DFT results

GeSi3O8 [C2/m], under biaxial strain of +1% in the (010) plane; r²SCAN; maximum first-shell bond length around germanium: 1.917 angstrom; strain perpendicular to the (010) plane: -0.506 %